Calculated properties

Formula	Case	Method	Remark	Bader charge of Bi [e]	Bader volume of Bi [Å³]	Magnetic moment of Bi [μB]	Distance from Bi to its nearest atom [Å]
Bi at an Ta site in a-Ta4N	average over sites	r²SCAN	a learned potential made the glass	-0.70	24.2	0	2.74